Computed values

- Zr₃Ta₄C₇ (No. 160), -4.5% biaxial strain in (0001), no Poisson relaxation: PBEsol theoretical bandgap energy 0.00 eV
- MnPd (No. 123): HSE06 theoretical bandgap energy 0.00 eV
- NbRuFeIn (No. 216): r2SCAN theoretical bandgap energy 0.17 eV
- Hf2TaV3C4 (P-3m1): WC theoretical bandgap energy 0.00 eV
- HfTiNi2Si2 (R3m): LDA theoretical bandgap energy 0.75 eV
- NbNi₅ (No. 216): LDA theoretical bandgap energy 0.00 eV
- MnGe₃Te₄ (No. 166): HSE06 theoretical bandgap energy 0.38 eV
- Ba₂CoO₂Cl₂ (No. 139): PBEsol+DMFT theoretical bandgap energy 3.54 eV
- SrCuSi (P63/mmc): HSE06 theoretical bandgap energy 0.00 eV
- ordered Sn₀.₅Si₀.₅O₂ (No. 150): RS-DDH theoretical bandgap energy 6.09 eV
- C₂H₉N₄Se₄P (No. 9): HISS theoretical bandgap energy 3.57 eV
- Ba4CuAgAu2O8 (I4/mmm), at 10 GPa: PBEsol theoretical bandgap energy 0.00 eV